Calculated properties

HSE gives a (11-20)-oriented Au2 In1 Sb1 surface in P-6m2 (6.5 Å slab) a vacuum work function of 4.63 eV.
GGA-PBEsol predicts that a (101)-oriented scheelite-type CaWO4 surface (9.5 Å slab) has an electron affinity of 1.90 eV.
r²SCAN gives rhenium at the aluminum position (Re_Al) in B2 RuAl in Pm-3m (site fraction 1/16) a substitution energy of 0.85 eV.
r²SCAN gives a (101)-oriented Ba1 P1 Ru1 surface in P4/nmm (11.2 Å slab) an average DOS within approximately ±0.2 eV of the Fermi level of 0.707 states/eV per atom.
BEEF-vdW predicts that indium at the aluminum position (In_Al) in Al1 Ir3 V2 in P4/mmm (site fraction 1/4) has an average DOS within approximately ±0.4 eV of the Fermi level of 0.855 states/eV per atom.
SOGGA gives Ba2 La1 Ru1 S6 in Fm-3m (remark: not the ground state) an average DOS within approximately ±0.4 eV of the Fermi level of 0.931 states/eV per atom and a largest atomic spin magnetic moment of 0.000 μB.
DFT-LDA predicts that a neutral Se vacancy (next to 4 Zn) in CdZn3S2Se2 in Pm (32-atom cell, from the pure elements) (remark: doubtful: it includes the strain energy of another functional's geometry) has an E_form of 4.09 eV.
GGA-PBEsol gives a (11-20)-oriented Cd1 Hg2 Mg1 Te4 surface in R3m (11.5 Å slab) an IP of 5.13 eV.
GGA-PBEsol gives phosphorus at the nitrogen position (P_N) (site 2 of 2) in Ca1 Ga1 Li1 N2 in P2_1/c (site fraction 1/16) a substitution energy of 1.52 eV.
GGA-PBEsol predicts that Mo10 Nb1 Ta1 W4 in P4/mmm has a bulk modulus K of 284 GPa.
HSE predicts that Mo6 Nb2 W1 in C2/m has an average DOS within approximately ±0.2 eV of the Fermi level of 0.408 states/eV per atom.
PET-OMat-S (machine-learned potential) predicts that a (110)-oriented Mo1 Si2 W1 surface in P4mm (11.2 Å slab) has a specific surface energy of 2.19 J m⁻².
DFT-LDA predicts that a slab model of the (11-20) surface of Ge1 Hg1 S1 (thickness ~9 Å, Si replacing the outermost Ge atoms) has an electron affinity of 4.83 eV.
rev-vdW-DF2 gives scandium at the tungsten position (Sc_W) (next to 2 S and 4 Se) in S1 Se7 Ta2 W2 in Pm (site fraction 1/8) an average DOS within approximately ±0.4 eV of the Fermi level of 0.450 states/eV per atom.
optB88-vdW predicts that lead at the gallium position (Pb_Ga) in Ga1 In2 Se3 in C2/m (site fraction 1/6) (remark: doubtful: it includes the strain energy of another functional's geometry) has a substitution energy of 0.87 eV.
HISS predicts that a (11-20)-oriented Au3 Pt1 surface in P-6m2 (8.4 Å slab) (remark: doubtful: it includes the strain energy of another functional's geometry) has a specific surface energy of 1.27 J m⁻².
optB88-vdW predicts that a (0001)-oriented Mg1 Pd4 Sn2 surface in R-3m (21.7 Å slab) has an average DOS within approximately ±0.2 eV of the Fermi level of 0.456 states/eV per atom.
r²SCAN gives Al3 Ge2 Ni1 Y3 in P31m an average DOS within approximately ±0.4 eV of the Fermi level of 0.430 states/eV per atom.
HSE gives the neutral gallium vacancy (V_Ga) in As1 Ga1 In1 N1 in Pmm2 (pure-element reservoirs, 32-atom supercell) (remark: doubtful: it includes the strain energy of another functional's geometry) an E_form of 2.00 eV.
r²SCAN predicts that B2 Ca3 Pd1 Pt6 in C2/m has a lattice parameter a of 9.519 Å, a b lattice parameter of 5.493 Å and a c of 8.216 Å.
SG4 predicts that a (010) film of Au2Zn2Al (about 14 Å thick (on the ordered crystal's own axes), with Pd for the outermost Au) (remark: doubtful: the cells may differ in a second way, such as a distortion that only some of them made, so their differences needn't come from the stated change) has a vacuum work function of 4.36 eV.
GGA-PBEsol gives Hg1 Se4 Te2 Zn5 in P31m an E_f of -0.49 eV/atom.
WC gives Ag1 Ga2 Na1 Se4 in I-4 an electron band mass of 0.11 mₑ.
AM05 gives the neutral phosphorus vacancy (V_P) (site 4 of 4) in As1 In4 P2 Sb1 in Pm (supercell of 32 atoms) (remark: doubtful) a total magnetization of the cell of 0.456 μB and a largest atomic spin magnetic moment of 0.095 μB.
r²SCAN+SOC predicts that Cu1 Ir7 in Fm-3m has an average DOS within approximately ±0.4 eV of the Fermi level of 1.114 states/eV per atom.
r²SCAN+D3(BJ)+SOC predicts that F5 K1 Zr1 in Immm (remark: doubtful: it includes the strain energy of another functional's geometry) has an E_f of -3.76 eV/atom.
HSE gives a 2D form of Hf1 S6 V1 Zr1 an electron affinity of 5.66 eV.
SG4 predicts that the neutral copper vacancy (V_Cu) (site 2 of 2) in Ca1 Cu6 Mg6 in C2/m (supercell of 26 atoms) has an average DOS within approximately ±0.4 eV of the Fermi level of 0.431 states/eV per atom.
DFT-LDA predicts that a (001)-oriented rock-salt YSe surface in Fm-3m (5.7 Å slab) has an average DOS within approximately ±0.2 eV of the Fermi level of 0.417 states/eV per atom.
DFT-LDA predicts that arsenic at the silicon position (As_Si) in Co3 Si1 in P6_3/mmc (site fraction 1/6) has an average DOS within approximately ±0.4 eV of the Fermi level of 1.378 states/eV per atom.
r²SCAN predicts that Ni1 Pt1 Ru1 Ta1 in Pmmm has a lattice parameter a of 3.721 Å, a b lattice parameter of 3.791 Å, a c of 3.997 Å, a mass per unit volume of 15.78 g/cc, an average nearest-neighbour interatomic distance of 2.656 Å and a mean interatomic distance between tantalum and its 12 nearest neighbouring atoms of 2.714 Å.
GGA-PBEsol gives lithium at the magnesium position (Li_Mg) in Ga3 Mg3 Pd2 Rh1 in P-62m (site fraction 1/9) a substitution energy of 0.22 eV.